First-principles data

- c-boron nitride, C–S complex (C_N–S_N), charge +1, spin 1/2, about Cs symmetry: r2SCAN on HSE06 geometries combined contribution of all boron atoms to the net spin magnetisation 0.18 electrons, combined contribution of all carbon atoms to the net spin magnetisation 0.32 electrons, combined contribution of all nitrogen atoms to the net spin magnetisation 0.42 electrons, combined contribution of all sulfur atoms to the net spin magnetisation 0.09 electrons
- 4H-silicon carbide, B–P complex (B_C–P_C), 4H polytype, charge +1, spin 1/2, on the quasi-cubic site of C and the quasi-cubic site of C, about C1 symmetry: DD-PBE0 on HSE06 geometries combined contribution of all boron atoms to the net spin magnetisation 0.31 electrons, combined contribution of all carbon atoms to the net spin magnetisation 0.39 electrons, combined contribution of all phosphorus atoms to the net spin magnetisation 0.08 electrons, combined contribution of all silicon atoms to the net spin magnetisation 0.22 electrons